Computed values

compound & case & theory & remark & reaction energy from total electronic energies [eV] & ΔG$_{rxn}$ (200 °C, each gas at 1 bar) [eV] & ΔG$_{rxn}$ (300 °C, each gas at 1 bar) [eV] & ΔG$_{rxn}$ (400 °C, each gas at 1 bar) [eV] \\
\hline
the reaction 13/4 IrSi(s) + [IrCl3]2(g) → 7/4 Ir3Si(s) + 3/2 SiCl4(g) & - & rev-vdW-DF2 & this method missed its lab check, putting depositions too far uphill & -6.46 & -6.62 & -6.64 & -6.67 \\
reaction 1/2 Ru(s) + N2O(g) → 1/2 RuO2(s) + N2(g) & - & optB88-vdW//rev-vdW-DF2 & not checked against measurements & -2.26 & -2.21 & -2.19 & -2.17 \\
reaction 3 CoSi(s) + CoH(PF3)4(g) → 4 CoP(s) + 3 SiF4(g) + 1/2 H2(g) & - & RPBE//rev-vdW-DF2 & this method missed its lab check, putting depositions too far uphill & -8.66 & -10.36 & -10.67 & -10.99 \\
reaction CoCp2(g) + AlH(CH3)2(g) → CoAl(s) + 4 CH3CCH(g) + 1/2 H2(g) & - & rev-vdW-DF2 & this method missed its lab check, putting depositions too far uphill & 3.94 & 1.94 & 1.54 & 1.16 \\
reaction 4/3 RhAl(s) + RhCp(CO)2(g) → 2/3 Al2O3(s) + 7/3 Rh(s) + 23/4 C(s) + 5/4 CH4(g) & - & optB88-vdW//rev-vdW-DF2 & this method missed its lab check, putting depositions too far uphill & -7.91 & -7.33 & -7.21 & -7.09 \\
reaction 2 IrCp(CO)2(g) + 11 AlH3(N(CH3)3)(g) → Ir2Al9(s) + 2 AlCp(g) + 11 N(CH3)3(g) + 4 CO(g) + 33/2 H2(g) & - & rev-vdW-DF2 & this method missed its lab check, putting depositions too far uphill & -1.73 & -14.60 & -17.08 & -19.57 \\
reaction Mo(CH2CHCH2)Cp(CO)2(g) + 3 chd(g) → Mo(s) + 3 C6H6(g) + 8/3 CH3CHCH2(g) + 2 CO(g) & chd: 1,3-cyclohexadiene & RPBE//rev-vdW-DF2 & this method missed its lab check, putting depositions too far uphill & -0.97 & -3.95 & -4.53 & -5.10 \\
reaction NiCp2(g) + 2 SiH4(g) → NiSi2(s) + 2 CpH(g) + 3 H2(g) & - & RPBE//rev-vdW-DF2 & this method missed its lab check, putting depositions too far uphill & -1.91 & -2.93 & -3.14 & -3.36 \\
reaction Ru(dmpd)2(g) + 3/2 CH3OH(g) → Ru(s) + 7 C2H4(g) + 3/2 CO(g) & dmpd: 2,4-dimethylpentadienyl & r2SCAN+rVV10//rev-vdW-DF2 & this method missed its lab check, putting depositions too far uphill & 5.38 & 0.04 & -0.96 & -1.94 \\
reaction 2 Co(acac)3(g) + 9 Al(CH3)3(g) → Co2Al9(s) + 1/2 CH3CHCH2(g) + 27/2 C2H4(g) + 12 CO(g) + 33/2 CH4(g) & acac: acetylacetonate & RPBE//rev-vdW-DF2 & this method missed its lab check, putting depositions too far uphill & 6.24 & -14.96 & -19.03 & -23.01 \\
reaction 3 [AlCl3]2(g) + 1/2 [ScBr3]2(g) + 6 H2(g) → Al3Sc(s) + 3 AlBrCl2(g) + 12 HCl(g) & - & r2SCAN+rVV10//rev-vdW-DF2 & this method missed its lab check, putting depositions too far uphill & 17.37 & 13.20 & 12.36 & 11.54 \\
reaction Cu(hfac)(vtms)(g) + 3 Al(CH3)3(g) → CuAl2(s) + Al(hfac)(CH3)2(g) + vtms(g) + 7/3 CH3CCH(g) + 35/6 H2(g) & hfac: hexafluoroacetylacetonate, vtms: vinyltrimethylsilane, SiC5H12 & RPBE//rev-vdW-DF2 & this method missed its lab check, putting depositions too far uphill & 4.41 & 0.27 & -0.39 & -1.06 \\
reaction 5 TaCl5(g) + 25/4 N2H4(g) → Ta5N6(s) + 13/4 N2(g) + 25 HCl(g) & - & RPBE//rev-vdW-DF2 & this method missed its lab check, putting depositions too far uphill & 5.96 & -7.14 & -9.25 & -11.39 \\
reaction 9 NiSi2(s) + Ni(CH2CHCH2)Cp(g) → 10 NiSi(s) + 8 SiC(s) + 5 H2(g) & - & optB88-vdW//rev-vdW-DF2 & this method missed its lab check, putting depositions too far uphill & -7.92 & -10.39 & -10.69 & -10.99 \\
reaction Mo(N(CH3)2)4(g) + 2/3 Si3H8(g) → MoSi2(s) + 4 CH3NCH2(g) + 14/3 H2(g) & - & optB88-vdW//rev-vdW-DF2 & this method missed its lab check, putting depositions too far uphill & 1.86 & -3.25 & -4.15 & -5.05 \\
reaction Al3Sc(s) + AlCl3(g) → ScCl3(s) + 4 Al(s) & - & r2SCAN+rVV10//rev-vdW-DF2 & this method missed its lab check, putting depositions too far uphill & -2.06 & -1.23 & -1.07 & -0.92 \\
reaction WCl5(g) + 9/2 SiH4(g) → WSi2(s) + 5/2 SiCl2(g) + 9 H2(g) & - & rev-vdW-DF2 & this method missed its lab check, putting depositions too far uphill & -1.15 & -4.84 & -5.53 & -6.24 \\
reaction Ni(CH2CHCH2)2(g) + H2(g) → Ni(s) + 2 CH3CHCH2(g) & - & r2SCAN+rVV10//rev-vdW-DF2 & this method missed its lab check, putting depositions too far uphill & -1.73 & -1.80 & -1.85 & -1.90 \\
the reaction Nb(N(CH3)2)5(g) + Si2H6(g) → NbSi2(s) + 5 CH3NCH2(g) + 11/2 H2(g) & - & rev-vdW-DF2 & this method missed its lab check, putting depositions too far uphill & 4.42 & -2.16 & -3.33 & -4.50 \\
the reaction Ir(EtCp)(chd)(g) + 9/2 CH3CH2OH(g) → Ir(s) + 9/2 CH3CHO(g) + 13/2 C2H4(g) & chd: 1,3-cyclohexadiene & r2SCAN+rVV10//rev-vdW-DF2 & this method missed its lab check, putting depositions too far uphill & 5.74 & 0.32 & -0.65 & -1.61 \\
the reaction TiBr4(g) + Si3H8(g) → TiSi(s) + 2 SiBr2(g) + 4 H2(g) & - & optB88-vdW//rev-vdW-DF2 & this method missed its lab check, putting depositions too far uphill & 2.83 & 0.39 & -0.07 & -0.53 \\
reaction Ni(PF3)4(g) + Al(C2H5)3(g) → NiAl(s) + 4 PF3(g) + 3 C2H4(g) + 3/2 H2(g) & - & r2SCAN+rVV10//rev-vdW-DF2 & this method missed its lab check, putting depositions too far uphill & 4.28 & -0.77 & -1.68 & -2.57 \\
gas-to-solid reaction forming one PtSi(s) from PtF$_{6}$(g) and 5/6 Si$_{3}$H$_{8}$(g), with 3/2 SiF$_{4}$(g) and 10/3 H$_{2}$(g) as by-products & - & rev-vdW-DF2 & this method missed its lab check, putting depositions too far uphill & -17.94 & -19.38 & -19.65 & -19.93 \\
deposition reaction RhH(PF$_{3}$)$_{4}$ + AlH(CH$_{3}$)$_{2}$ → RhAl + 4 PF$_{3}$ + 2 CH$_{4}$ (solid RhAl, all other species gaseous) & - & rev-vdW-DF2 & this method missed its lab check, putting depositions too far uphill & -2.04 & -4.63 & -5.15 & -5.65 \\
the reaction 1/2 [RhCl(PF3)2]2(g) + 1/2 Zn(C2H5)2(g) → Rh(s) + 1/2 ZnCl2(g) + 2 PF3(g) + 1/2 C2H4(g) + 1/2 C2H6(g) & - & rev-vdW-DF2 & this method missed its lab check, putting depositions too far uphill & 0.32 & -1.66 & -2.03 & -2.39 \\
reaction Ta(CH3O)5(g) + 2 SiH3N(CH3)2(g) → TaSi2(s) + 2 CH3NCH2(g) + 5 CO(g) + 23/2 H2(g) & - & r2SCAN+rVV10//rev-vdW-DF2 & this method missed its lab check, putting depositions too far uphill & 14.41 & 2.67 & 0.71 & -1.27 \\
reaction 3 Ni(EtCp)2(g) + AlCl3(g) → Ni3Al(s) + 6 cyclo[C(CHCH3)CHCHCHCH](g) + 3/2 H2(g) + 3 HCl(g) & - & rev-vdW-DF2 & this method missed its lab check, putting depositions too far uphill & 5.56 & 0.17 & -0.77 & -1.72 \\
the reaction Ru(CH3)Cp(CO)2(g) → Ru(s) + 5 C(s) + CO2(g) + 2 CH4(g) & - & rev-vdW-DF2 & this method missed its lab check, putting depositions too far uphill & -3.64 & -4.60 & -4.79 & -4.96 \\
reaction Ti(N(CH3)2)3Cp(g) + 2 SiH3N(CH3)2(g) → TiSi2(s) + 5 CH3NCH2(g) + 5/2 C2H4(g) + 3 H2(g) & - & RPBE//rev-vdW-DF2 & this method missed its lab check, putting depositions too far uphill & 5.01 & -0.84 & -1.92 & -3.00 \\
the reaction TaCp(CO)4(g) + 3 Al(CH3)3(g) → Al3Ta(s) + CpH(g) + 5/2 C2H4(g) + 4 CO(g) + 4 CH4(g) & - & r2SCAN+rVV10//rev-vdW-DF2 & this method missed its lab check, putting depositions too far uphill & 2.76 & -1.43 & -2.25 & -3.06 \\
reaction Al3Sc(s) + Al(CH3)3(g) → Al4C3(s) + ScH2(s) + 7/2 H2(g) & - & optB88-vdW//rev-vdW-DF2 & this method missed its lab check, putting depositions too far uphill & -0.97 & -2.43 & -2.57 & -2.72 \\
reaction 1/2 [Cu(iPr-amd)]2(g) → Cu(s) + 4/3 CH3CCH(g) + C2H2(g) + 2 HCN(g) + 23/6 H2(g) & iPr-amd: N,N'-diisopropylacetamidinate & optB88-vdW//rev-vdW-DF2 & this method missed its lab check, putting depositions too far uphill & 9.76 & 3.03 & 1.88 & 0.73 \\